Calculated properties

[r2SCAN with HSE06 band edges] rhombohedral aluminum trifluoride, Co atom occupying an Al lattice site (Co_Al), under the most favourable growth conditions for the dopant, Δμ_Co = -3.39 eV and Δμ_Al = -10.3 eV relative to the elemental phases (remark: an unsure finite-size correction; not checked against measurements): formation energy with Fermi level at valence band top (charge -2) = 16.34 eV
[r2SCAN+rVV10 with HSE06 band edges] h-BN (space group P63/mmc), Sb on B's site, in the growth that favours it most, with chemical potentials relative to the elements of 0 eV for Sb and -1.77 eV for B (remark: not converged with the cell's size; an unsure finite-size correction; not checked against measurements): formation energy with Fermi level at valence band top (charge +2) = 3.91 eV, formation energy with Fermi level at valence band top (charge -3) = 20.92 eV
[r2SCAN with HSE06 band edges] FeSi-type ruthenium monosilicide, Sb atom occupying a Si lattice site (Sb_Si), under the most favourable growth conditions for the dopant, Δμ_Sb = -0.43 eV and Δμ_Si = -1.32 eV relative to the elemental phases (remark: an unsure finite-size correction; not checked against measurements): formation energy with Fermi level at valence band top (charge +1) = 1.08 eV, formation energy with Fermi level at valence band top (charge 0) = 1.72 eV, formation energy with Fermi level in mid gap = 1.45 eV
[r2SCAN with HSE06 band edges] hafnium dioxide (space group #29), As in an interstitial position (Asᵢ), at the chemical-potential limit giving the lowest formation energy, Δμ(As) = 0 eV (elemental reference) (remark: a lower state may be missing; the guest may have taken a host atom's site; not checked against measurements): formation energy with Fermi level at valence band top (charge -3) = 19.38 eV
[r2SCAN with HSE06 band edges + a polaron self-interaction correction] B-tantalum(V) oxide, As atom occupying a Ta lattice site (As_Ta), under the most favourable growth conditions for the dopant, Δμ_As = -2.57 eV and Δμ_Ta = -8.07 eV relative to the elemental phases (remark: not checked against measurements): formation energy with Fermi level at valence band top (charge +1) = 0.98 eV
[r2SCAN with HSE06 band edges + a polaron self-interaction correction] bixbyite scandium(III) oxide, B atom occupying a Sc lattice site (B_Sc), Wyckoff position 24d, 6-fold coordinated by O, mean distance 2.12 Å, chemical potentials at the lowest formation energy: Δμ(B) = -0.15 eV, Δμ(Sc) = -3.1 eV (referenced to the elements) (remark: not checked against measurements): formation energy with Fermi level at valence band top (charge +1) = 1.00 eV
[r2SCAN with HSE06 band edges] alpha-gallia (space group #167), As atom occupying an O lattice site (As_O), under the most favourable growth conditions for the dopant, Δμ_As = 0 eV and Δμ_O = -2.85 eV relative to the elemental phases (remark: an unsure finite-size correction; not checked against measurements): formation energy with Fermi level at valence band top (charge +7) = -7.70 eV, formation energy with Fermi level at valence band top (charge +5) = -8.34 eV, formation energy with Fermi level at valence band top (charge +4) = -5.98 eV, formation energy with Fermi level at valence band top (charge +3) = -3.32 eV, formation energy with Fermi level in mid gap = 3.26 eV
[r2SCAN with HSE06 band edges] zinc-blende gallium(III) arsenide, Zn in an interstitial position (Znᵢ), at the chemical-potential limit giving the lowest formation energy, Δμ(Zn) = 0 eV (elemental reference) (remark: a lower state may be missing; the defect may not keep this charge in a larger cell; not checked against measurements): formation energy with Fermi level at valence band top (charge -1) = 5.19 eV
[HSE06] tetragonal BaTiO3 (space group P4mm), Ru on Ti's site, with the pure elements as reservoirs (remark: the perfect host is probably unstable at 0 K; a hybrid suits this metal reservoir poorly; not checked against measurements): formation energy with Fermi level at valence band top (charge 0) = 6.78 eV, formation energy with Fermi level at valence band top (charge -1) = 8.90 eV, formation energy with Fermi level at valence band top (charge -2) = 11.29 eV
[r2SCAN with HSE06 band edges] hexagonal gallium(III) nitride, C atom occupying a N lattice site (C_N), under the most favourable growth conditions for the dopant, Δμ_C = 0 eV and Δμ_N = -1.3 eV relative to the elemental phases (remark: the defect may not keep this charge in a larger cell; not checked against measurements): formation energy with Fermi level at valence band top (charge +1) = 2.68 eV
[HSE06] rhombohedral yttrium oxide fluoride (space group #166), B atom occupying a F lattice site (B_F), chemical potentials referenced to the elemental phases (remark: not checked against measurements): formation energy with Fermi level at valence band top (charge -2) = 21.03 eV, formation energy with Fermi level at valence band top (charge -3) = 26.92 eV, formation energy with Fermi level at valence band top (charge -4) = 33.33 eV
[r2SCAN with HSE06 band edges] rutile stannic oxide (space group #136), W in an interstitial position (Wᵢ), at the chemical-potential limit giving the lowest formation energy, Δμ(W) = -0.93 eV (elemental reference) (remark: a lower state may be missing; an unsure finite-size correction; not checked against measurements): formation energy with Fermi level at valence band top (charge +5) = -5.97 eV, formation energy with Fermi level at valence band top (charge +4) = -4.93 eV, formation energy with Fermi level at valence band top (charge +3) = -2.87 eV, formation energy with Fermi level in mid gap = 0.77 eV
[r2SCAN+rVV10 with HSE06 band edges] aluminium antimonide (space group #216), Fe in an interstitial position (Feᵢ), at the chemical-potential limit giving the lowest formation energy, Δμ(Fe) = -0.1 eV (elemental reference) (remark: a lower state may be missing; not converged with the cell's size; not checked against measurements): formation energy with Fermi level at valence band top (charge +2) = 1.45 eV
[r2SCAN with HSE06 band edges] α-Si3N4 (space group P31c), Pd on Si's site, on the 6c site with 4 N neighbours at a mean 1.74 Å, in the growth that favours it most, with chemical potentials relative to the elements of -0.28 eV for Pd and -1.6 eV for Si (remark: an unsure finite-size correction; not checked against measurements): formation energy with Fermi level at valence band top (charge -3) = 17.44 eV, formation energy with Fermi level at valence band top (charge -4) = 22.14 eV
[r2SCAN+rVV10 with HSE06 band edges] alpha-arsenic(III) telluride, O atom occupying a Te lattice site (O_Te), Wyckoff position 4i, 3-fold coordinated by As at 2.82 Å on average, chemical potentials chosen to minimize the formation energy, μ_O = -2.17 eV and μ_Te = -0.01 eV referenced to the elements (remark: a lower state may be missing; not checked against measurements): formation energy with Fermi level at valence band top (charge +2) = 1.67 eV, formation energy with Fermi level at valence band top (charge +1) = 1.77 eV, formation energy with Fermi level at valence band top (charge 0) = 1.07 eV, formation energy with Fermi level at valence band top (charge -2) = 2.33 eV, formation energy with Fermi level in mid gap = 1.07 eV
[HSE06] alpha-arsenic(III) selenide, Mg in an interstitial position (Mgᵢ), chemical potentials referenced to the elemental phases (remark: not converged with the cell's size; a lower state may be missing; not checked against measurements): formation energy with Fermi level at valence band top (charge 0) = -0.21 eV